DFT results

Crystal	Space group	Case	Method	Remark	Result
the reaction CH3C(CH2)(CH3)N* → CH3C(CH3)N* + CH2* on Al-terminated Al3Ta(110)	-	-	harmonic transition-state theory on RPBE//rev-vdW-DF2	-	log10 of the forward rate coefficient in s⁻¹ at 200 °C 3.9; log10 of the forward rate coefficient in s⁻¹ at 300 °C 5.6; log10 of the forward rate coefficient in s⁻¹ at 400 °C 6.8; log10 of the backward rate constant in site⁻¹ s⁻¹ at 300 °C and unit coverages -0.7
gas-phase dissociative electron attachment e⁻ + ZrCl3(NHtBu) → ZrCl3⁻ + NHtBu	-	-	B2GP-PLYP-D3(BJ)//ωB97X-D3(BJ)	not checked against measurements; a ground state's spin is unsure; spin-contaminated	thermochemical reaction threshold ΔE(0 K) 3.00 eV
monoclinic HfO2	P21/c	Si on Hf's site next to a vacancy of O, in its lowest form at each charge	HSE06 hybrid DFT	not checked against measurements	change in defect formation energy at -1.5% volumetric strain under hydrostatic deformation, charge state +2, Fermi level at the VBM -47 meV; change in defect formation energy at +1.5% volumetric strain under hydrostatic deformation, charge state +2, Fermi level at the VBM -2 meV; change in defect formation energy at -2% biaxial strain in the (001) plane for charge state +2, with the Fermi level at the VBM -570 meV; change in defect formation energy at +2% biaxial strain in the (001) plane for charge state +2, with the Fermi level at the VBM 142 meV; formation energy relative to the unstrained crystal at -1% strain under [100] uniaxial stress, charge +2, Fermi energy at the valence band edge -79 meV; formation energy relative to the unstrained crystal at +1% strain under [100] uniaxial stress, charge +2, Fermi energy at the valence band edge 62 meV
electron-induced heterolytic cleavage CrH2 → CrH⁺ + H⁻ in the gas phase	-	-	PBE0-D3(BJ)//ωB97X-D3(BJ)	not checked against measurements	thermochemical reaction threshold ΔE(0 K) 9.12 eV